DFT results

tetragonal Cs2GeClBr5 (I4mm) by DFT-PBEsol => energy of formation -1.3 eV per atom